the gas-phase dissociation VBr3 → VBr2 + Br
functional: r2SCAN-D4//ωB97X-D3(BJ)
remark: not checked against measurements
bond dissociation energy at 0 K: 3.15 eV

gas-phase BFCl$_{2}$ fragmenting into BFCl and atomic chlorine
functional: PBE0-D3(BJ)//ωB97X-D3(BJ)
remark: not checked against measurements
bond dissociation energy at 0 K: 5.10 eV

gas-phase OsOCl fragmenting into OsO and atomic chlorine
functional: PBE0-D3(BJ)//ωB97X-D3(BJ)
remark: not checked against measurements; a ground state's spin is unsure; lacks the spin-orbit correction
bond dissociation energy at 0 K: 4.49 eV

bond breaking in a free AlH molecule to give neutral Al and H atoms
functional: CCSD(T)//ωB97X-D3(BJ)
remark: not checked against measurements
bond dissociation energy at 0 K: 3.06 eV

the gas-phase dissociation SnF4(NMe3) → SnF4 + NMe3
functional: r2SCAN-D4//ωB97X-D3(BJ)
remark: not checked against measurements
bond dissociation energy at 0 K: 1.51 eV

gas-phase dissociation SnMe2(vinyl) → SnMe2 + C2H3
functional: B2GP-PLYP-D3(BJ)//ωB97X-D3(BJ)
remark: not checked against measurements
bond dissociation energy at 0 K: 2.00 eV

the gas-phase dissociation OSiMe3 → Si(O)Me2 + CH3, parent molecule: trimethylsiloxyl radical
functional: PBE0-D3(BJ)//ωB97X-D3(BJ)
remark: not checked against measurements
bond dissociation energy at 0 K: 1.19 eV

the gas-phase dissociation SiH2(SMe2) → SiH2 + Me2S
functional: r2SCAN-D4//ωB97X-D3(BJ)
remark: not checked against measurements
bond dissociation energy at 0 K: 1.35 eV

gas-phase InHBr$_{2}$ fragmenting into InHBr and atomic bromine
functional: CCSD(T)//ωB97X-D3(BJ)
remark: not checked against measurements
bond dissociation energy at 0 K: 3.39 eV

gas-phase dissociation CF3COMe → CH3C(O)CF2 + F, parent molecule: 1,1,1-trifluoroacetone
functional: PBE0-D3(BJ)//ωB97X-D3(BJ)
remark: not checked against measurements
bond dissociation energy at 0 K: 4.72 eV

dissociation of gaseous BH$_{3}$(AsH$_{3}$) into BH$_{3}$ and AsH$_{3}$
functional: r2SCAN-D4//ωB97X-D3(BJ)
remark: not checked against measurements
bond dissociation energy at 0 K: 0.76 eV

gas-phase dissociation InCl2(dmae) → InCl2 + dmae, dmae: 2-dimethylaminoethoxo
functional: B2GP-PLYP-D3(BJ)//ωB97X-D3(BJ)
remark: not checked against measurements
bond dissociation energy at 0 K: 4.18 eV